Within r2SCAN+rVV10, tetragonal GaBi [P4/nmm, No. 129] is found to have a ratio of the second-largest to the largest principal plasma energy of 1, an integrated solar absorptance A_sol of an optically flat surface of 25 %, a daylight transmittance at a film thickness of 10 nm of 28 %, a Q_LSP (−ε′/ε″) at 633 nm of 1.25, a R at 633 nm of 74 % and a variation of reflectance R with polarisation at 633 nm of 44 points.
rhombohedral Na4GaVO4 [R-3m, No. 166] was studied in r²SCAN, where its ratio of the second-largest to the largest principal plasma energy equals 0.83, its integrated solar absorptance A_sol of an optically flat surface equals 50 %, its daylight transmittance at a film thickness of 10 nm equals 95 %, its Q_LSP (−ε′/ε″) at 633 nm equals 0.00, its R at 633 nm equals 58 % and its mean interband contribution to Im ε between 800 and 2500 nm equals 2.4.